{"compound": "AuAsTe", "space_group": "C2/c, #15", "method": "hybrid DFT (HSE06)", "mean distance from the As site to its 4 nearest neighbours [Å]": 2.626}
{"compound": "Fe-Co-Ni compound FeCoNi₆", "space_group": "Cmcm, #63", "system": "(010)-plane biaxial strain: +1%", "method": "hybrid DFT (HSE06)", "density of states within about 0.4 eV of the Fermi level [states/eV per atom]": 0.299, "spin polarisation near the Fermi level [%]": -28.35, "largest spin moment on one atom [μB]": 3.414}
{"compound": "Hf-Co-Ga compound HfCo₂Ga", "space_group": "Pm-3m, #221", "method": "PET-OMat-S (machine-learned potential)", "transverse speed of sound in a polycrystal [km/s]": 2.438, "elastic Debye temperature [K]": 337.7}
{"compound": "lithium ruthenium oxide (Li₅RuO₄)", "space_group": "C2/m, #12", "method": "DFT (r2SCAN)", "formation energy [eV per atom]": -1.87}